First-principles data

| Crystal | Case | Method | Remark | Result |
|---|---|---|---|---|
| CH<sub>3</sub> on the (0001) surface of ruthenium precovered with 13.8 CH species per nm² | slab area 1.02 × 10⁻¹⁴ cm² per cell | optB88-vdW//rev-vdW-DF2 | the same calculation in rev-vdW-DF2 missed its lab check on clean surfaces | adsorption energy E<sub>ads</sub> (negative = bound) -0.80 eV; E<sub>ads</sub> − E<sub>ads</sub>(clean surface), positive if weaker 1.54 eV |
| HfCl4 adsorbed on bare zinc-blende ZnS(110) | 0.82 intact molecules per nm² | rev-vdW-DF2//r2SCAN+rVV10 | the same calculation in r2SCAN+rVV10 missed its lab check | adsorption energy (negative if bound) -1.05 eV |
| C2H6 adsorbed on Ge(100)-(2×1), with one H on each dimer atom | coverage 0.78 per nm², intact | RPBE-D3//r2SCAN+rVV10 | not checked against measurements | adsorption energy (negative if bound) -0.19 eV |
| SiMe2(NMe2)2 adsorbed on bare AlN(10-10) | coverage 1.08 per nm², intact | HSE06-D3//r2SCAN+rVV10 | not checked against measurements; at best metastable, as a reacted form is lower in r2SCAN+rVV10 | adsorption energy (negative if bound) -2.82 eV |